Simulation summary

gaseous AlHFCl, name: chlorofluorohydridoaluminium by ωB97M-V//ωB97X-D3(BJ) → ΔE for cation relaxation from the neutral equilibrium structure -0.65 eV
germanium, C_Ge defect, neutral point defects, number density 1·10²⁰ cm⁻³ by PBEsol (partly with r2SCAN force constants) + T-matrix and Boltzmann transport (remark: the same calculation in r2SCAN missed its lab check; the host's gap nearly or wholly closes in this functional; sensitive to a small gap between the defect's levels) → mode-averaged phonon scattering rate at 0.5 THz due solely to defect-induced mass disorder 0.0094 ns⁻¹, mode-averaged phonon scattering rate at 1 THz due solely to defect-induced mass disorder 0.16 ns⁻¹, mode-averaged phonon scattering rate at 1.5 THz due solely to defect-induced mass disorder 1.0 ns⁻¹, mode-averaged phonon scattering rate at 2 THz due solely to defect-induced mass disorder 5.9 ns⁻¹, mode-averaged phonon scattering rate at 3 THz due solely to defect-induced mass disorder 31 ns⁻¹, mode-averaged phonon scattering rate at 4 THz due solely to defect-induced mass disorder 8.1 ns⁻¹
bare (0001) face of ruthenium, tetrakis(dimethylamido)hafnium adsorbed on a full inhibitor layer of aniline (bound by aniline → C6H6N* + ½ H2; 1.9 per nm²), less one molecule per cell,, A = 1.57 nm² per cell by r2SCAN+rVV10 (remark: not checked against measurements) → molecular ΔE_ads (negative for binding) -3.08 eV
a-InGaZnO₄ at a low density of 5.24 g/cm³, Ga atom (bonded to 4 O; 3.88 Å from the defect) at an O vacancy (charge 0; the missing O was bonded to 2 Ga and 1 Zn; nearest metals Ga at 1.7 Å, Ga at 1.8 Å, Zn at 1.9 Å, Zn at 2.9 Å and Zn at 3.6 Å) by r²SCAN (remark: such values missed their lab check; a learned potential made the glass) → ⁷¹Ga NMR quadrupolar coupling parameter C_Q -7.2 MHz, quadrupole asymmetry parameter η 0.45
V_O in amorphous Ga-Zn-O (Ga:Zn = 1:1 at. ratio), site average by HISS + transition-state theory with r2SCAN prefactors (remark: a learned potential made the glass; not checked against measurements) → log10 k_hop(100 °C) in s⁻¹, minimum-Em vacancy jump, vacancy charge +2 1.9, log10 k_hop(250 °C) in s⁻¹, minimum-Em vacancy jump, vacancy charge +2 5.1, log10 k_hop(400 °C) in s⁻¹, minimum-Em vacancy jump, vacancy charge +2 6.8
amorphous In-Zn oxide (In:Zn = 1:3), In atom (bonded to 5 O; 3.32 Å from the defect) at interstitial H (charge -1; as a hydroxyl; nearest metals Zn at 2.2 Å, Zn at 2.3 Å, Zn at 2.4 Å, Zn at 2.6 Å and In at 2.8 Å) by r²SCAN (remark: not checked against measurements; a learned potential made the glass; it may ionize in a larger cell; metals trap two of the electrons, and in HSE06 such forms are almost never as stable as charge +1; without the cell's charged background, about 0.2 eV higher per unit of positive charge; with the core hole its sign may differ) → initial-state In 1s core-level shift (CLS) from the mean In binding energy in the defect-free film -0.09 eV, defect-induced initial-state shift in the In 1s binding energy of the same atom 0.04 eV
Al solute at the fcc Rh Σ3 (112)[11̄0] STGB, GB solute coverage = 1.41 atoms nm⁻² by RPBE (remark: the same calculation in r2SCAN missed its lab check) → ΔE_seg of the lowest-energy segregation site vs. the most stable bulk Rh site (negative = favourable) -0.09 eV
substitutional O at the N site in an amorphous ZrO₂ stack between TiN(001) electrodes with 5.2 extra O/nm², in the electrode, 4.3 Å from interface 1, coordinated by 6 Ti, 8.6×10¹³ cm⁻² by HSE06 (remark: one site in one model; only its sign was checked against measurements) → electron Schottky barrier shift (positive if the effective work function rises) 0.00 eV
aqueous cleavage of the Si-Si bond of Si(OSiH3)2(SiH3)-SiH3 (a cluster model of silicon under its native oxide) by water, extra explicit H2O: 3, medium: pure water, mechanism: direct with no adduct by PBE0-D3(BJ)/SMD//B3LYP-D4 (remark: this method missed its lab check) → maximum Gibbs energy rise from the reactants or any minimum to a later transition state at 25 °C 89.9 kJ mol⁻¹, decadic logarithm of the Eyring–Polanyi rate per bond in s⁻¹ at 25 °C in neat water -3.0
Al₀.₇₅Sc₀.₂₅N in the flat-layer P6_3/mmc-type hexagonal structure (planarity imposed), 16.7% of cation sites occupied by Ga, no applied stress, one SQS realization with cell contents Al₂₈Sc₁₂Ga₈N₄₈ by PBEsol (remark: not checked against measurements) → energy relative to the wurtzite phase 130.7 meV per formula unit
α-gallium(III) oxide, N_O defect, defects of charge -1 at 1×10²⁰ cm⁻³, no scattering by free electrons or holes, mean over crystal directions by HSE06 (partly with r2SCAN force constants) + T-matrix and Boltzmann transport (remark: the same calculation in r2SCAN missed its lab check on dopants that give free carriers; the defect's scattering is probably a little low) → reduction in lattice thermal conductivity at 300 K 2.3 %, increase in inverse thermal conductivity at 300 K 1.6 m K/kW
atomic F adsorbed on Ir(211) precovered with 14.6 F per nm², 1.09 nm² cell by r2SCAN+rVV10//rev-vdW-DF2 (remark: the same calculation in rev-vdW-DF2 missed its lab check on clean surfaces; the layer rearranges into a higher form than its reference, and a lower one may exist; the layer has a lower arrangement that the search missed) → Ead (negative = bound) -2.84 eV, shift in adsorption energy vs. the clean surface (positive if weaker) 1.35 eV
titanium mononitride, B_N defect by PBEsol (remark: not checked against measurements) → change in defect formation energy at -1.5% volumetric strain under hydrostatic deformation 86 meV, change in defect formation energy at +1.5% volumetric strain under hydrostatic deformation -85 meV, ΔEf at -2% biaxial strain in the (001) plane 192 meV, ΔEf at +2% biaxial strain in the (001) plane -171 meV, formation energy change ΔE_form (uniaxial stress ∥ [100], -1% strain) 40 meV, formation energy change ΔE_form (uniaxial stress ∥ [100], +1% strain) -36 meV
Ir3Ge7 (Im-3m), r2SCAN structure by HSE06 (remark: its Fermi surface is small, so slight doping could change this greatly) → areal ballistic conductance for transport normal to the (001) plane 0.0177 ×10¹⁵ S/m², areal ballistic conductance for transport normal to the (110) plane 0.0174 ×10¹⁵ S/m², areal ballistic conductance for transport normal to the (111) plane 0.0174 ×10¹⁵ S/m²
gallium(III) arsenide (No. 216), struck As lattice atom, primary knock-on atom with 4 bonds to Ga, initial kinetic energy 14.3 eV, directed along [0.75 0.4 1], 54° from head-on with a bonded neighbor, aimed 1.3 Å wide of the As atom 3.8 Å ahead, one 144-atom simulation at 0 K by RPBE on r2SCAN geometries (remark: not checked against measurements) → excess energy of the relaxed damaged cell over the undamaged cell 2.40 eV
the reaction W(CH3NCH2)* → W* + CH3NCH2* on Si-terminated tetragonal WSi2(112) by harmonic transition-state theory on RPBE//rev-vdW-DF2 (remark: the surface itself rearranges; an earlier saddle may be higher) → log10(k_rev/s⁻¹) at 300 °C, per site at unit coverages 9.5